Simulation summary

Crystal & Space group & System & Theory & Remark & Result \\
\hline
h-BN & - & Be-B pair (Be_B–B_N), at the measured lattice, charge 0, spin 1/2, about Cs symmetry, nucleus: N with 3 B at 1.44 to 1.45 Å, 3.33 Å from the atom with the most spin, mean of 2 alike & PBEsol on HSE06 geometries & - & isotropic hyperfine parameter A_iso of ¹⁴N 2.21 MHz; axial part b of the ¹⁴N hyperfine interaction (A∥ = a_iso + 2b) 0.79 MHz; ¹⁴N nuclear quadrupole coupling constant 0.15 MHz; integrated spin magnetization in the atom's Voronoi volume 0.016 electrons \\
reaction Ir(EtCp)(cod)* → Ir(cyclo[C(CHCH3)CHCHCHCH])(cod)* + H* on Al/Ir-terminated IrAl(110) & - & cod: 1,5-cyclooctadiene & harmonic transition-state theory on optB88-vdW//rev-vdW-DF2 & the same calculation in rev-vdW-DF2 missed its lab check on barriers; an adsorbate's ring lies on the surface, and has nearly left its metal & log10 of the reverse rate constant in s⁻¹ at 300 °C, per site at unit coverages -5.5 \\
α-Al2O3 & No. 167 & Zr-Mg pair (Zr_Al–Mg_Al), charge state +1, total spin 1/2, approximate point group C1 & HSE06 & - & total spin population on the Al atoms -0.02 electrons; total spin population on the Mg atoms 0.01 electrons; total spin population on the O atoms 1.02 electrons; total spin population on the Zr atoms 0.00 electrons \\
β-Si3N4(0001) with 6.0 NH2 and 6.0 NH per nm² & - & band of the skeletal bend at CH bonded to two C and Ru (mixed with the bend of CH bonded to two C and Ru; skeletal bend at Ru bonded to five C and N; the higher in wavenumber of 2 such; 2 modes per cell) at the reacting site after the step N-H* + RuCp2 → N-Ru(C5H5)* + CpH, 1.5 nm² cell & rev-vdW-DF2 & not checked against measurements; the product may have lower forms & out-of-plane IR intensity per cell 0.2 km/mol \\
NbAs & I41md & free-standing 2.95 nm thick (001) film, 20 atomic layers, unlike faces with the top one Nb-terminated, with 8.3 N atoms/nm² adsorbed in an ordered layer on the top face & RPBE on rescaled r2SCAN geometries & not checked against measurements & nitrogen adsorption energy ΔE_ads per adatom (referenced to ½ N2, negative if favorable, without zero-point correction) -0.43 eV \\
silicon (100) surface in the 2×1 reconstruction with one hydrogen atom at each end of every dimer & - & etch step (*Si)2(*SiH)Si(OCH3) + HCl(g) → (*Si)2SiCl(OCH3) + *SiH2 (HCl breaking the Si-Si dimer bond), computational cell spanning 1.18 nm² in the surface plane & HSE06-D3(BJ)//r2SCAN+rVV10 & not checked against measurements & adsorption energy E_ads before reaction (negative = exothermic) -0.38 eV; relative energy of the product (separated reactants = 0) -0.99 eV \\
TiC & No. 225 & migration of the O interstitial, kick-out configuration with O in place of C at the energy minimum, taken at the highest saddle for 3D migration, with 4 C and 4 Ti around O & r2SCAN & rough, from a coarse k-mesh & relaxation volume 9.3 Å³ \\
ordered AlSb0.75As0.25 & No. 215 & Ag substitutional on Al, ordered phase of the alloy & r2SCAN+rVV10 & - & Bader charge of the Ag atom in charge state -2 -0.08 e \\
splitting of surface-bound Si3H8 into surface-bound SiH3SiHSiH3 and H on the Ni/Si-terminated (111) face of NiSi already carrying 6.9 adsorbed chlorine atoms per square nanometer & - & 1.16 nm² of surface per periodic cell & r2SCAN+rVV10//rev-vdW-DF2 & the same calculation in rev-vdW-DF2 missed its lab check on clean surfaces' barriers; the layer rearranges into a higher form than its reference, and a lower one may exist; no saddle was found on the path & height of the proposed path's energy maximum above the individually adsorbed products 1.12 eV \\
Ir(C2H4)2Cp adsorbed on Ir(211) precovered with 7.7 NH per nm² & - & 1.82 nm² of surface per periodic cell & optB88-vdW//rev-vdW-DF2 & the same calculation in rev-vdW-DF2 missed its lab check on clean surfaces & formation energy (against Ir(C2H4)2Cp(g)) -0.85 eV; adsorption energy penalty vs. the clean surface (positive = weaker binding) 3.88 eV \\
(110)-oriented germanium with hydrogen surface termination outside the reaction site & - & band of the bend of GeH bonded to three Ge (4 modes per cell) beside the reacting site before the step Si2H6(g) → Si2H5* + H* (at two bonded surface atoms (bare Ge and bare Ge)), cell covering 1.4 square nanometres & PBEsol & - & intensity-weighted mean harmonic frequency 543 1/cm \\
α-quartz SiO2 & No. 154 & S-C pair (S_O–C_Si), charge state +1, total spin 1/2, approximate point group C1 & HSE06 & - & total spin population on the C atoms 0.00 electrons; total spin population on the O atoms 0.12 electrons; total spin population on the S atoms 0.88 electrons; total spin population on the Si atoms 0.01 electrons \\
wurtzite AlN co-doped with Mg (8.33% of cation sites) and Ti (8.33% of cation sites) & - & (0001) film, equibiaxial strain -1%, one SQS realization, cell contents Al40Mg4Ti4N48 & r2SCAN+rVV10 & - & d_mean(Mg), bond length 2.030 angstrom \\
RuSi & No. 221 & Os substitutional on Si, rich limits from the elemental reference phases or the onset of spontaneous vacancy formation, neglecting secondary compound phases & PBEsol on r2SCAN geometries & not checked against measurements; may not be converged with the cell's size & solution energy of Os under Ru-rich conditions, relative to bulk Os 3.34 eV; solution energy of Os under Si-rich conditions, relative to bulk Os 4.26 eV \\
monoclinic HfO2 & No. 14 & N-Sn pair (N_i–Sn_Hf), charge +2, spin 1/2, about C1 symmetry, nucleus: Sn with 6 O at 2.03 to 2.29 Å, part of the defect, 3.3 Å from the atom with the most spin & PBEsol on HSE06 geometries & the isotropic part lacks core polarization & ¹¹⁹Sn isotropic hyperfine parameter -158 MHz; A_dip(¹¹⁹Sn) (A∥ = A_iso + 2A_dip) -6.63 MHz \\
O migration toward the Si-terminated (10-12) face of NbSi2 from below & - & most weakly bound atom of a 4.9 atoms/nm² O adlayer (5 per cell), the rest remaining adsorbed, from its most stable site at a depth of 2.15–4.3 Å to its most stable subsurface site within 2.15 Å of the surface & BEEF-vdW on rescaled rev-vdW-DF2 geometries & not checked against measurements; not the effective barrier, as the route passes a lower minimum that would trap the atom & saddle-point energy relative to the initial site, ZPE not included 0.81 eV \\
baddeleyite (ZrO2) & - & Ti-Si pair (Ti_Zr–Si_Zr), charge +1, spin 1/2, about C1 symmetry, nucleus: Ti with 6 O at 1.81 to 2.29 Å, part of the defect, 4.85 Å from the atom with the most spin & HSE06 & a lower, rearranged state exists & integrated spin magnetization in the atom's Voronoi volume 0.000 electrons \\
gaseous HfCp2Me2 & - & name: bis(cyclopentadienyl)dimethylhafnium & binary-encounter-Bethe (BEB) theory on G0W0 levels//ωB97X-D3(BJ) & not checked against measurements & total electron-impact ionization cross section at the peak 36.4 Å²; electron energy at the peak of the ionisation cross section 69 eV \\
the aqueous cleavage of the B-O bond of B(OH)2-OSi(OH)3 (a cluster model of borosilicate glass) by H3PO4 & - & no further explicit waters, etchant at 1 mol/L, associative path & LC-ωPBE-D3(BJ)/SMD//B3LYP-D4 & this method missed its lab check & activation free energy at 25 °C (largest rise from the reactants or any earlier minimum) 50.0 kJ mol⁻¹; base-10 logarithm of the per-bond Eyring rate in s⁻¹ at 25 °C and an etchant concentration of 1 mol L⁻¹ 4.0 \\
free-standing (-111) slab of monoclinic (P21/c) Hf0.5Zr0.5O2 with 6 cation layers & - & Hf/Zr alternating plane by plane, clean surfaces, 2 substitutional Ga at Hf sites with 1 O vacancy in a 44 Å² lateral cell, dopants in the surface cation layer & LDA on r2SCAN+rVV10 geometries & the same calculation in r2SCAN+rVV10 missed its lab check & Ga segregation energy from the middle of the slab, negative values favourable -0.803 eV per Ga \\
AlCl2I(ads) → AlCl2(ads) + I(ads) on Al-terminated NiAl(100) & - & - & harmonic transition-state theory on optB88-vdW//rev-vdW-DF2 & the same calculation in rev-vdW-DF2 missed its lab check on barriers & log10 k_fwd (s⁻¹) at 200 °C 11.0; log10 k_fwd (s⁻¹) at 300 °C 11.3; log10 k_fwd (s⁻¹) at 400 °C 11.5; log10 of the reverse rate constant in s⁻¹ at 300 °C, per site at unit coverages 10.1; log₁₀ of the surface reaction probability per collision from the gas phase at 300 °C 0.0 \\
zero-bias junction of FE Hf0.5Zr0.5O2(001) (Pca2_1) with Ti-terminated TiN(111) on both sides & - & 8 cation planes thick, ordered alloy, rock-salt TiN strained to fit the film, abrupt single-domain model, polarization counted from cubic fluorite, with Nb in place of all the outermost cations and 1/2 O added for each outermost cation at its top interface & TASK on r2SCAN+rVV10 geometries & not checked against measurements; such voltages were far off in lab checks, mostly with the wrong sign & built-in potential V_bi (n-type Schottky barrier at the top electrode minus that at the bottom, at D = 0) 1.02 V \\
Si (Fd-3m) with Mn on 0.781% of the Si sites (3.9×10²⁰ cm⁻³) & - & periodic array of neutral dopants, at the undoped r2SCAN lattice, no spin-orbit coupling & TASK on r2SCAN geometries & not checked against measurements; its carriers are neither clearly free nor bound; the valence band edge is ill-defined & calculated band centre of the majority-spin Mn d impurity band in the band gap above the VBM 0.13 eV; calculated onset of the majority-spin Mn d-derived gap states above the VBM 0.07 eV; calculated E_top of the majority-spin Mn d gap level − E_VBM 0.23 eV; occupation of the in-gap Mn d level in the majority-spin channel 73 %; share on Mn of the majority-spin Mn d level in the gap 28 % \\
amorphous In-Zn-O with In:Zn = 1:3 & - & O atom (bonded to 1 In and 3 Zn; 3.04 Å from the defect) at interstitial H (charge -1; as H on metal; nearest metals Zn at 1.6 Å, Zn at 1.7 Å, Zn at 2.7 Å, In at 2.9 Å and Zn at 3.2 Å) & r2SCAN & such values missed their lab check; a learned potential made the glass; usually not the lowest form at this charge; includes a lasting rearrangement of the glass & ¹⁷O QCC (C_Q) -2.76 MHz; quadrupolar asymmetry parameter η_Q 0.55 \\